Simulation summary

Compound	Space group	Theory	Result
tetragonal As1 Ga1 La1 Rh2	P4/nmm, No. 129	DFT (r2SCAN)	Ga quadrupolar coupling constant C_Q (absolute value) 8.95 MHz; max. NQR freq. (Ga) 4.48 MHz; principal EFG component V_zz at the As site -3.05 ×10²¹ V/m²; As quadrupolar asymmetry parameter η_Q 0.00; As quadrupolar coupling constant C_Q (absolute value) 22.9 MHz; max. NQR freq. (As) 11.5 MHz
monoclinic In1 Mg1 Sn4	C2/m, No. 12	DFT (r2SCAN)	In quadrupolar coupling constant C_Q (absolute value) 181 MHz; max. NQR freq. (In) 29.2 MHz; principal EFG component V_zz at the Sn site -6.50 ×10²¹ V/m²; Sn quadrupolar asymmetry parameter η_Q 0.42
tetragonal Nb2 Ti1 Zn1	P4/mmm, No. 123	DFT (r2SCAN)	Nb quadrupolar coupling constant C_Q (absolute value) 19.6 MHz; max. NQR freq. (Nb) 3.05 MHz; principal EFG component V_zz at the Zn site -1.34 ×10²¹ V/m²; Zn quadrupolar asymmetry parameter η_Q 0.00; Zn quadrupolar coupling constant C_Q (absolute value) 3.96 MHz; max. NQR freq. (Zn) 1.19 MHz
RhTe6Br3	R-3c	r2SCAN+rVV10	Br quadrupolar coupling constant C_Q (absolute value) 159 MHz; max. NQR freq. (Br) 80.4 MHz
hexagonal As1 Nb3 Te3	P63/m, No. 176	DFT (r2SCAN)	As quadrupolar coupling constant C_Q (absolute value) 1.95 MHz; max. NQR freq. (As) 0.974 MHz; principal EFG component V_zz at the Te site -13.8 ×10²¹ V/m²; Te quadrupolar asymmetry parameter η_Q 0.03
hexagonal As1 N1 V2	P63/mmc, No. 194	DFT (r2SCAN)	As quadrupolar coupling constant C_Q (absolute value) 94.5 MHz; max. NQR freq. (As) 47.3 MHz; principal EFG component V_zz at the N site -0.01 ×10²¹ V/m²
YWMnSi2	I-4m2	DFT (r2SCAN)	Mn quadrupolar coupling constant C_Q (absolute value) 37.0 MHz; max. NQR freq. (Mn) 11.1 MHz; principal EFG component V_zz at the Si site -2.10 ×10²¹ V/m²; Si quadrupolar asymmetry parameter η_Q 0.14
rhombohedral Mn2 N1 Pd1	R-3m, No. 166	DFT (r2SCAN)	N quadrupolar coupling constant C_Q (absolute value) 0.531 MHz; max. NQR freq. (N) 0.514 MHz
ScNiPdAu	I-4m2	DFT (r2SCAN)	Ni quadrupolar coupling constant C_Q (absolute value) 16.6 MHz; max. NQR freq. (Ni) 8.31 MHz; principal EFG component V_zz at the Pd site 6.70 ×10²¹ V/m²; Pd quadrupolar asymmetry parameter η_Q 0.00; Pd quadrupolar coupling constant C_Q (absolute value) 107 MHz; max. NQR freq. (Pd) 32.1 MHz
rhombohedral Ba1 Cl6 Pu1	R-3, No. 148	r2SCAN+U	Cl quadrupolar coupling constant C_Q (absolute value) 12.0 MHz; max. NQR freq. (Cl) 6.03 MHz
hexagonal Mg1 Th1 Zn1	P-62m, No. 189	DFT (r2SCAN)	Mg quadrupolar coupling constant C_Q (absolute value) 1.82 MHz; max. NQR freq. (Mg) 0.510 MHz
K2Al2Si3O10	Fdd2	DFT (r2SCAN)	Al quadrupolar coupling constant C_Q (absolute value) 2.27 MHz; max. NQR freq. (Al) 0.607 MHz
orthorhombic Ba2 Mg1 Se5 Th1	Cmc21, No. 36	r2SCAN+rVV10	Th quadrupolar coupling constant C_Q (absolute value) 910 MHz; max. NQR freq. (Th) 262 MHz
KCa(NH2)3	P21/c	DFT (r2SCAN)	Ca quadrupolar coupling constant C_Q (absolute value) 2.41 MHz; max. NQR freq. (Ca) 0.508 MHz
cubic Ca3 Co4 Sn13	Pm-3n, No. 223	DFT (r2SCAN)	Co quadrupolar coupling constant C_Q (absolute value) 16.4 MHz; max. NQR freq. (Co) 3.51 MHz
orthorhombic As1 Be1 H1	Pmc21, No. 26	DFT (r2SCAN)	As quadrupolar coupling constant C_Q (absolute value) 233 MHz; max. NQR freq. (As) 122 MHz; principal EFG component V_zz at the H site 1.22 ×10²¹ V/m²; H quadrupolar asymmetry parameter η_Q 0.54; H quadrupolar coupling constant C_Q (absolute value) 0.085 MHz; max. NQR freq. (H) 0.075 MHz
tetragonal Ca1 Cd1 Cs2 P2	P-4m2, No. 115	r2SCAN+rVV10	Ca quadrupolar coupling constant C_Q (absolute value) 1.24 MHz; max. NQR freq. (Ca) 0.267 MHz; principal EFG component V_zz at the Cd site 5.46 ×10²¹ V/m²; Cd quadrupolar asymmetry parameter η_Q 0.00; principal EFG component V_zz at the P site -7.17 ×10²¹ V/m²; P quadrupolar asymmetry parameter η_Q 0.80
rhombohedral La1 Mn1 Pt2	R-3m, No. 166	DFT (r2SCAN)	Mn quadrupolar coupling constant C_Q (absolute value) 54.4 MHz; max. NQR freq. (Mn) 16.3 MHz
tetragonal Au3 Ba2 Ge4 Zn1	P-4m2, No. 115	DFT (r2SCAN)	Zn quadrupolar coupling constant C_Q (absolute value) 7.04 MHz; max. NQR freq. (Zn) 2.11 MHz
rhombohedral Ni3 Si1 Zr2	R-3m, No. 166	DFT (r2SCAN)	Ni quadrupolar coupling constant C_Q (absolute value) 5.35 MHz; max. NQR freq. (Ni) 2.82 MHz; principal EFG component V_zz at the Si site 0.40 ×10²¹ V/m²; Si quadrupolar asymmetry parameter η_Q 0.00
Nb3Al2C	P4132	DFT (r2SCAN)	Al quadrupolar coupling constant C_Q (absolute value) 4.39 MHz; max. NQR freq. (Al) 1.32 MHz; principal EFG component V_zz at the C site -0.85 ×10²¹ V/m²; C quadrupolar asymmetry parameter η_Q 0.00
hexagonal Ge2 Pt3 Sr1	P63/mmc, No. 194	DFT (r2SCAN)	Ge quadrupolar coupling constant C_Q (absolute value) 37.1 MHz; max. NQR freq. (Ge) 6.19 MHz
monoclinic Co2 Ir1 Ni1 Se8	P2/m, No. 10	DFT (r2SCAN)	Co quadrupolar coupling constant C_Q (absolute value) 18.0 MHz; max. NQR freq. (Co) 3.70 MHz
TiPtGa2	P4/mmm	DFT (r2SCAN)	Ga quadrupolar coupling constant C_Q (absolute value) 24.3 MHz; max. NQR freq. (Ga) 12.3 MHz
tetragonal Ba1 C2 Mn2	I4/mmm, No. 139	DFT (r2SCAN)	Mn quadrupolar coupling constant C_Q (absolute value) 70.5 MHz; max. NQR freq. (Mn) 21.2 MHz; principal EFG component V_zz at the C site 2.01 ×10²¹ V/m²; C quadrupolar asymmetry parameter η_Q 0.00
Ba2Pt2Ga	C2/c	DFT (r2SCAN)	Ga quadrupolar coupling constant C_Q (absolute value) 12.0 MHz; max. NQR freq. (Ga) 6.10 MHz
GeHTe	P-1	r2SCAN+rVV10	H quadrupolar coupling constant C_Q (absolute value) 0.219 MHz; max. NQR freq. (H) 0.165 MHz; principal EFG component V_zz at the Te site -6.48 ×10²¹ V/m²; Te quadrupolar asymmetry parameter η_Q 0.97
tetragonal Cu1 Mg2 Pd1	P4/mmm, No. 123	DFT (r2SCAN)	Pd quadrupolar coupling constant C_Q (absolute value) 26.1 MHz; max. NQR freq. (Pd) 7.84 MHz; principal EFG component V_zz at the Cu site -0.32 ×10²¹ V/m²; Cu quadrupolar asymmetry parameter η_Q 0.00; Cu quadrupolar coupling constant C_Q (absolute value) 1.68 MHz; max. NQR freq. (Cu) 0.842 MHz
tetragonal Ba6 Bi4 O1	P4/mnc, No. 128	r2SCAN+rVV10	O quadrupolar coupling constant C_Q (absolute value) 2.78 MHz; max. NQR freq. (O) 0.833 MHz
orthorhombic Ba1 Cu1 La2 S4	Cmcm, No. 63	r2SCAN+rVV10	La quadrupolar coupling constant C_Q (absolute value) 16.0 MHz; max. NQR freq. (La) 3.43 MHz; principal EFG component V_zz at the Cu site -0.59 ×10²¹ V/m²; Cu quadrupolar asymmetry parameter η_Q 0.79; Cu quadrupolar coupling constant C_Q (absolute value) 3.16 MHz; max. NQR freq. (Cu) 1.74 MHz
hexagonal Gd1 In1 Ir1	P-62m, No. 189	DFT (r2SCAN)	In quadrupolar coupling constant C_Q (absolute value) 72.2 MHz; max. NQR freq. (In) 11.8 MHz
orthorhombic Am1 Br1 Cl1	Pnma, No. 62	r2SCAN+rVV10	Cl quadrupolar coupling constant C_Q (absolute value) 5.21 MHz; max. NQR freq. (Cl) 2.61 MHz